Compound; Space group; Case; Method; Remark; Result
Hf3Zr3P2As2; Cm; -; PET-OMat-S (machine-learned potential); doubtful: it relaxed to a cell whose proportions differ from the given one's by over 8%; ΔEf -0.91 eV/atom
TaW4Mo; P2_1/m; neutral vacancy on the W sublattice (next to 3 Mo and 5 W), 24 atoms per supercell, pure elements as reference; DFT (PBEsol); -; E_form 4.55 eV
K3GeSe3; C2/m; neutral F in an interstitial position, supercell of 28 atoms; DFT-LDA; doubtful; "total spin moment per cell 0.000 Bohr magnetons; largest on-site spin moment 0.000 Bohr magnetons"
Ti4V9; R-3m; neutral vacancy on the Ti sublattice (16-fold site), supercell of 52 atoms; r2SCAN meta-GGA; -; DOS near EF (about ±0.4 eV) 1.438 states/eV per atom